At the WC level, the Ti-Au-Zn compound TiAu₃Zn₂ (space group P4/mmm) shows a magnetization M of 0.14 μB per atom.
At the DFT-r2SCAN level, a (11-20) slab of AuCoO₂ (gold cobalt oxide) (space group R-3m) (7.2 Å film) shows a magnetization M of 0.40 μB per atom.
At the DFT (LDA) level, a (100) slab of Np-Pt-In compound Np₂Pt₂In (space group P4/mbm) (11.4 Å film) shows a magnetization M of 1.49 μB per atom.
According to DFT-PBEsol, the Ti-Al compound Ti₃Al₂ (space group C2/m) has a magnetization M of 0.16 μB per atom.
According to HSE03, a (11-20) slab of PbRuTeO₆ (space group P312) (10.5 Å film) has a magnetization M of 0.11 μB per atom.
At the AM05 level, a (0001) film of Mn-Bi compound Mn₂Bi₃ (about 9 Å thick, with Cr for the outermost Mn) shows a magnetization M of 1.34 μB per atom.
According to DFT-PBEsol, WVO₄ (tungsten vanadium oxide) (space group Pbcn) (remark: not the ground state) has a magnetization M of 0.23 μB per atom.
At the DFT (LDA) level, a (010) film of FeCo2B (about 10 Å thick) shows a magnetization M of 1.07 μB per atom.
At the GAM level, a (100) slab of CeTiGe (cerium titanium germanide) (space group P4/nmm) (8.0 Å film) shows a magnetization M of 0.60 μB per atom.
At the DFT (LDA) level, a (0001) slab of β-U₂N₃ (11.3 Å film) shows a magnetization M of 0.58 μB per atom.
According to OFR2, the Mn-Co-Zn-In compound Mn₂Co₄ZnIn (space group P4/mmm) has a magnetization M of 1.03 μB per atom.
According to DFT-PBEsol, Sr₂CuGe₂O₇ (space group P-42₁m) has a magnetization M of 0.08 μB per atom.